DFT results

amorphous form of In₂O₃, In atom (bonded to 5 O; to 6 O without the defect; 2.42 Å from the defect) at an O vacancy (charge +2; the missing O was bonded to 3 In; nearest metals In at 2.2 Å, In at 2.4 Å, In at 2.6 Å, In at 3.0 Å and In at 3.4 Å)
functional: r²SCAN
remark: not checked against measurements; a learned potential made the glass; without the cell's charged background, about 0.2 eV higher per unit of positive charge; with the core hole its sign may differ
In 1s binding energy shift in the initial-state approximation, relative to the In mean in the pristine film: 0.43 eV
initial-state In 1s core-level shift (CLS) from the same atom's binding energy in the pristine structure: 0.55 eV

amorphous oxide of In and Zn in the atomic ratio 5:1, In atom (bonded to 4 O; to 5 O without the defect; 1.88 Å from the defect) at an O vacancy (charge 0; the missing O was bonded to 3 In; nearest metals In at 1.6 Å, In at 1.9 Å, In at 2.1 Å, In at 3.6 Å and In at 3.6 Å)
functional: r²SCAN
remark: not checked against measurements; a learned potential made the glass; with the core hole its sign may differ
In 1s binding energy shift in the initial-state approximation, relative to the In mean in the pristine film: 0.40 eV
initial-state In 1s core-level shift (CLS) from the same atom's binding energy in the pristine structure: 0.55 eV